compound	space group	case	functional	remark	result	lab value
magnesium cadmium telluride (Mg5CdTe6)	P31m	-	PET-OMAD-S (machine-learned potential)	-	formation energy from the elements -0.75 eV atom⁻¹	-
gallium tin antimonide (GaSnSb)	P-3m1	-1.5% uniaxial strain parallel to [1-100]	DFT (PBEsol)	-	DOS within ~0.2 eV of E_F 0.055 states/eV per atom; energy relative to the unstrained structure 1.295 meV per atom; axial stress under uniaxial loading (tensile positive) -0.892 GPa	-
rock-salt MgS	Fm-3m	-	DFT (PBEsol)	-	incompressibility 79 GPa	bulk modulus = 78.9 GPa
purple plague (AuAl2)	Fm-3m	ε_biax = -0.5% in the (111) plane	HSE06 hybrid DFT	-	lowest q = 0 optical phonon frequency ν_opt (minus sign if imaginary) 229.3 cm-1	-
Be2Cd3STe4	R3m	-	PET-OMAD-S (machine-learned potential)	-	elastic modulus C11 -168.7 GPa; elastic modulus C12 263.2 GPa; elastic modulus C13 33.86 GPa; elastic modulus C33 106.1 GPa; elastic modulus C44 8.53 GPa	-
ZrWFe2	P4/mmm	-	r2SCAN meta-GGA	-	average volume per atom 14.9 Å³/atom	-
Al-Sc-In compound AlSc2In	Cmcm	keeping the MgSc2In lattice	r2SCAN meta-GGA	-	theoretical energy gap 0.00 eV	-
Au2AgIn	I-4m2	-	r2SCAN meta-GGA	-	ρ_0λ within the basal plane 10.13 10⁻¹⁶ Ω m²; ρλ product along [001] 12.61 10⁻¹⁶ Ω m²	-
titanium tantalum nitride (Ti5TaN6)	P-3m1	-	HSE06 hybrid DFT	-	DOS within ~0.4 eV of E_F 0.342 states/eV per atom	-
La2Cu2Sn	Immm	-	HSE06 hybrid DFT	without LO-TO splitting	ω_max(Γ) 153 cm-1	-
PtSBr2	P21/m	+1% biaxial strain in the (100) plane	HSE06 hybrid DFT	-	theoretical lowest direct bandgap 2.178 eV	-
Sr-Zn-Au compound Sr4ZnAu	P4/mmm	-	MACE-MPA-0 (machine-learned potential)	-	average volume per atom 38.8 Å³/atom	-
titanium cobalt germanide (TiCoGe)	P6_3/mmc	keeping the MnCoGe lattice	PET-OMat-S (machine-learned potential)	without LO-TO splitting	ω_max(Γ) 394 cm-1	-
Ba2Sr2As2O	I4/mmm	-	r2SCAN0	-	average volume per atom 29.5 Å³/atom	-
In3GaP2Sb2	C2	ε_biax = +1% in the (100) plane	MN15	-	theoretical energy gap 1.64 eV	-
Ga2TeS4	C2/m	-	SevenNet-0+D3(BJ) (machine-learned potential)	-	average volume per atom 22.8 Å³/atom	-
IrRhPt10	I4/mmm	+3% biaxial strain in the (001) plane	r2SCAN+rVV10+SOC	-	theoretical energy gap 0.00 eV	-
CuAuCdSiTe4	I-4	-	HSE06 hybrid DFT	-	theoretical energy gap 0.89 eV	-
In2ICl	C2/m	-	MACE-MPA-0 (machine-learned potential)	doubtful: it relaxed to a cell whose proportions differ from the given one's by over 8%	incompressibility 6 GPa	-
BiSbSeTe2	R-3m	-	r2SCAN meta-GGA	doubtful: it includes the strain energy of another functional's geometry	formation energy from the elements -0.26 eV atom⁻¹	-
NbFeNiSi2	I-4m2	on the lattice of ZrFeNiSi2	r2SCAN meta-GGA	-	mean nearest-neighbour distance 2.376 Å; ⟨d_NN⟩ (Nb site, 16-fold coordination) 2.970 Å	-
yttrium zirconium oxide (YZrO2)	P4/mmm	-	DFT (PBEsol)	-	DOS within ~0.2 eV of E_F 0.427 states/eV per atom; ⟨v_F⟩ 6.552 10⁵ m/s; shear modulus (VRH average) 60.16 GPa; Hill-averaged Young's modulus 163.1 GPa; elastic modulus C11 263.9 GPa; elastic modulus C12 231.3 GPa	-
magnesium bismuth telluride (MgBi2Te4)	R-3m	strained +1.2% in shear between [0001] and [1-100]	r2SCAN+D3(BJ)	-	lowest q = 0 optical phonon frequency ν_opt (minus sign if imaginary) 27.75 cm-1	-
beryllium gold vanadium oxide (BeAuVO4)	I-4	-	r2SCAN+D3(BJ)	-	average volume per atom 12.8 Å³/atom	-
TiTa2Mo	P4/mmm	-	PET-MAD-S 1.6 (machine-learned potential)	-	lowest q = 0 optical phonon frequency ν_opt (minus sign if imaginary) 102.6 cm-1	-
Pd-Pt-In compound PdPtIn2	Fm-3m	-	RPA@r2SCAN	-	formation energy from the elements -0.57 eV atom⁻¹	-
sodium tantalum bismuth oxide (Na2TaBiO6)	Fm-3m	-	MACE-MPA-0 (machine-learned potential)	-	average volume per atom 13.8 Å³/atom	-
tantalum vanadium carbide (TaV3C4)	Pm-3m	-	r2SCAN+rVV10	-	DOS within ~0.4 eV of E_F 0.521 states/eV per atom	-
SrPH	R3m	-	WC	-	conduction-band effective mass 0.38 m_e	-
SnCl3Br	Pmn2_1	at 3 gigapascals	r2SCAN+D3(BJ)	-	average volume per atom 26.7 Å³/atom	-
B4PBiSb2	R3m	-	DFT (PBEsol)	-	formation energy from the elements 0.41 eV atom⁻¹	-
K2H2S	I4/mmm	-	PET-OMAD-S (machine-learned potential)	-	elastic modulus C44 7.85 GPa; ν_H 0.272; polycrystalline longitudinal elastic wave velocity v_l 4.526 km s⁻¹; transverse elastic wave velocity in the polycrystal 2.533 km s⁻¹; elastic-constant Debye temperature T_D 311.5 K	-